According to MACE-MPA-0 (machine-learned potential), Bi3Ta3Te4Se2 [P3m1] (remark: doubtful: it includes the strain energy of another functional's geometry) has an E<sub>f</sub> of -0.03 eV atom⁻¹.